orthorhombic cadmium diphosphide, (100) plane strained biaxially by +2%; GLLB-SC; electron effective mass 0.59 electron masses
C16H6Cl2N4 (space group P2_1/c, #14), at a pressure of 1.5 GPa; HSE06+D3(BJ); electron effective mass 2.01 electron masses
IBr3 (space group P-1, #2); r²SCAN+D3(BJ) (remark: doubtful); electron effective mass 0.40 electron masses
Ti2P2O9 (space group P2_1/c, #14), [010] axis strained uniaxially by -1.6%; PBEsol (remark: doubtful); electron effective mass 4.75 electron masses
Mg2CuGaSe4 (space group Ama2); AK13; electron effective mass 0.26 electron masses
α-magnesium sesquicarbide, (001) plane strained biaxially by +2%; LMBJ; electron effective mass 0.52 electron masses
C4H9N5 (space group C2/c, #15), (001)-plane biaxial strain: -1.5%, cell clamped out of plane; r2SCAN; electron effective mass 3.91 electron masses
carbon disulfide (space group Cmce, #64), at a pressure of 2 GPa; HSE06+D3; electron effective mass 0.76 electron masses
ferroelectric LiTaO3 (space group R3c), +2.25% shear strain between [0001] and [11-20]; r2SCAN; electron effective mass 0.97 electron masses
C6N6Se3 (space group P2_1/m, #11); rVV10 (remark: doubtful); electron effective mass 1.37 electron masses
GaSc3N4 (space group Imm2); PBEsol; electron effective mass 0.52 electron masses
LiZnBN2 (space group I-4m2, #119); HSE06; electron effective mass 0.45 electron masses